Computed values

Sc7Hf2 (space group P-31m), Sc-site Y (next to 2 Hf and 10 Sc), 14.3% Y substitution / DFT-PBEsol / DOS near E_F (about ±0.4 eV) 1.506 states/eV per atom
Ti4AuN3 (space group P63/mmc) / DFT-r2SCAN / DOS near E_F (about ±0.4 eV) 0.434 states/eV per atom
Heusler TiCo2Al (space group Fm-3m), Ti-site Re, 1 in every 8 substituted / DFT-PBEsol / DOS near E_F (about ±0.4 eV) 0.543 states/eV per atom / spin polarization ratio near the Fermi energy 43.70 % / total spin magnetic moment of the cell 10.97 μB / largest local spin magnetic moment μ_spin 0.856 μB
Ti3Mn2 (space group P4/mmm) / DFT-PBEsol / DOS near E_F (about ±0.4 eV) 1.282 states/eV per atom / spin polarization ratio near the Fermi energy -17.51 % / largest local spin magnetic moment μ_spin 0.782 μB
NbVMo6 (space group P4/mmm), Nb-site Ta, 1 in every 4 substituted / BEEF-vdW / DOS near E_F (about ±0.4 eV) 0.566 states/eV per atom
Sc2Zr3Zn2 (space group R3m) / DFT-HSE06 (remark: doubtful: the average over energy may be far from the value at the Fermi level itself, and can even change the other way) / DOS near E_F (about ±0.4 eV) 0.460 states/eV per atom
In3SbSe2 (space group I4/mmm), neutral Se antisite on the Sb site, 30-atom host supercell / r2SCAN+SOC / DOS near E_F (about ±0.4 eV) 0.304 states/eV per atom
A15 V3Ge (space group Pm-3n), As substituting for Ge, 1 in 8 / DFT-HSE06 / DOS near E_F (about ±0.4 eV) 0.834 states/eV per atom
Zr4SnSe5Te5 (space group P3m1), neutral Se vacancy (site 1 of 5), 45-atom cell / HSE06+D3(BJ) / DOS near E_F (about ±0.4 eV) 0.263 states/eV per atom
In5Al2N3As4 (space group R3m) / DFT-HSE06 / DOS near E_F (about ±0.4 eV) 0.060 states/eV per atom
Ca3YAu4 (space group Im-3m) / r2SCAN+rVV10 / DOS near E_F (about ±0.4 eV) 0.595 states/eV per atom
Nb4ZnC2P (space group P-6m2), neutral P vacancy, 32-atom cell / DFT-HSE06 / DOS near E_F (about ±0.4 eV) 0.297 states/eV per atom
YRh2Sn (space group I4/mmm), Sn-site Ga, 1 in every 8 substituted / DFT-r2SCAN / DOS near E_F (about ±0.4 eV) 0.387 states/eV per atom
TaNbMoP3 (space group Amm2) / DFT-PBEsol / DOS near E_F (about ±0.4 eV) 0.306 states/eV per atom
Mg2Pd5P2 (space group P4/mmm) / DFT-PBEsol / DOS near E_F (about ±0.4 eV) 0.242 states/eV per atom
Ta2CrC3 (space group P-3m1), Cr-site Cu, 1 in every 8 substituted / DFT-r2SCAN / DOS near E_F (about ±0.4 eV) 0.284 states/eV per atom / spin polarization ratio near the Fermi energy 7.67 % / total spin magnetic moment of the cell 15.45 μB / largest local spin magnetic moment μ_spin 2.309 μB
Sc3CoAu2 (space group P4/mmm), Au-site Zn, 12.5% Zn substitution / DFT-HSE06 / DOS near E_F (about ±0.4 eV) 0.451 states/eV per atom / spin polarization ratio near the Fermi energy 8.99 % / largest local spin magnetic moment μ_spin 1.651 μB
CaGa4 (space group P-1) / DFT-r2SCAN / DOS near E_F (about ±0.4 eV) 0.186 states/eV per atom
Pt3Bi2Se2 (space group I213), Pt-site Pb, 1 in every 12 substituted / AM05 / DOS near E_F (about ±0.4 eV) 0.331 states/eV per atom
CaF2-type NiSi2, Ni-site W, 1 in every 16 substituted / rMS-RPBEl (remark: doubtful) / DOS near E_F (about ±0.4 eV) 0.296 states/eV per atom
PtZn2Al (space group P63/mmc), neutral vacancy on the Al sublattice, 32-atom host supercell / HISS / DOS near E_F (about ±0.4 eV) 0.216 states/eV per atom
Ag2Zn2Sn (space group P4/mbm) / DFT-PBEsol / DOS near E_F (about ±0.4 eV) 0.299 states/eV per atom
Sc4CSb2 (space group I4/mmm), Sb-site Bi, 1 in every 10 substituted / DFT-HSE06 / DOS near E_F (about ±0.4 eV) 0.635 states/eV per atom
Ge2Si5C5 (space group P3m1), Ga substituting for Si (site 3 of 5), 1 in 20 / rMS-RPBEl / DOS near E_F (about ±0.4 eV) 0.106 states/eV per atom